First-principles data

r2SCAN meta-GGA run on orthorhombic Ti-Nb-Mo-Pb compound Ti4Nb4Mo7Pb in Immm, #71, close pair finished: lattice constant a = 8.971 Å, lattice constant b = 9.232 Å, lattice constant c = 12.93 Å, shortest distance between the two Pb atoms = 3.430 Å
HSE06 hybrid DFT run on Y2PdAg in P4/mmm, (110) surface, 14.9 Å film finished: work function = 3.15 eV
HISS run on orthorhombic strontium copper oxide (Sr2CuO3) in Immm, #71, oxygen-site chlorine (next to 2 Cu), 1 in 15 (remark: doubtful: the cell isn't fully relaxed) finished: density of states within about 0.4 eV of the Fermi level = 0.002 states/eV per atom
HSE06 hybrid DFT run on orthorhombic Ru-Pd-Ga compound Ru5PdGa6 in Immm, #71 finished: density of states within about 0.4 eV of the Fermi level = 0.332 states/eV per atom
DFT (PBEsol) run on tetragonal Ba-Ag-Bi compound BaAgBi in P4/nmm, #129, (1 0 0)-oriented surface, 10.0 Å film finished: work function = 3.03 eV
r2SCAN meta-GGA run on C15 LuRh2 in Fd-3m, neutral Lu vacancy, 24-atom cell finished: mean outward shift of the defect site's first shell of neighbours = -0.054 Å, largest shift of a host atom = 0.387 Å
HSE06 hybrid DFT run on cubic Mg-Sc-Ga compound MgScGa in F-43m, #216, (1 1 0)-oriented surface, 6.8 Å film (remark: doubtful: it includes the strain energy of another functional's geometry) finished: surface energy = 1.14 J/m2
HSE06 hybrid DFT run on tetragonal Co-Sn compound CoSn2 in I4/mcm, #140, tin-site antimony, 6.25% Sb finished: density of states within about 0.4 eV of the Fermi level = 0.338 states/eV per atom